First-principles data

diamond cubic Si in Fd-3m, Pd on Si's site, charge -1, spin 1/2, about C1 symmetry, nucleus: Si with 4 Si at 2.34 to 2.36 Å, 3.85 Å from the atom with the most spin by DD-PBE0 on HSE06 geometries (remark: not the lowest state that a search found; the ground state is unsure; rough, as it's sensitive to the k-mesh; the isotropic part lacks core polarization) -> isotropic ²⁹Si hyperfine coupling a -24.1 MHz, axial ²⁹Si hyperfine coupling b (A∥ = a + 2b) -3.22 MHz